Calculated properties

Task: estimate the rev-vdW-DF2 result for the reaction Mo((CH3)3CN)(N(CH3)2)2* → Mo(N(CH3)2)2* + (CH3)3CN* on Mo(111).
Answer: breaking Mo-N bond distance at the TS 2.69 Å, magnitude of the imaginary vibrational wavenumber at the saddle point, slab kept rigid 85 1/cm, q_Bader(ads) at the TS -1.02 e and ΔE_ZPE‡ for the forward reaction -0.02 eV

Q: What does rev-vdW-DF2 give for the reaction MoO2(NH2)Br* → MoO2Br* + NH2* on Mo/N-terminated β-Mo2N(001)?
A: The breaking Mo-N bond distance at the TS is 2.97 Å, the magnitude of the imaginary vibrational wavenumber at the saddle point, slab kept rigid is 203 1/cm, the q_Bader(ads) at the TS is -1.54 e and the ΔE_ZPE‡ for the forward reaction is -0.04 eV.

Task: estimate the rev-vdW-DF2 result for the reaction Mo(N(CH3)2)4* → Mo(N(CH3)2)3* + N(CH3)2* on Si-terminated tetragonal MoSi2(112) precovered with 15.7 Si per nm² (surface cell area 1.65 nm²) (remark: the barrier may be too high, as the path starts above the reactants' lowest state; the search may have missed a lower arrangement of the layer; the layer is metastable).
Answer: breaking Mo-N bond distance at the TS 3.59 Å, magnitude of the imaginary vibrational wavenumber at the saddle point, slab kept rigid 25 1/cm, q_Bader(ads) at the TS -0.81 e and ΔE_ZPE‡ for the forward reaction -0.04 eV